Computed values

V_C near the interface in SiO2/4H-SiC model 3, with SiO2 on both polar faces, 5.8 Å into 4H-SiC from interface 2 (C face, (000-1), 4H-SiC/SiO2), site bonded to 4 Si by r2SCAN (remark: one site in one model; the same calculation in HSE06 missed its lab check) => +2/+1 CTL referenced to the 4H-SiC VBM 1.07 eV, +1/0 CTL referenced to the 4H-SiC VBM 1.30 eV, 0/-2 CTL referenced to the 4H-SiC VBM 2.33 eV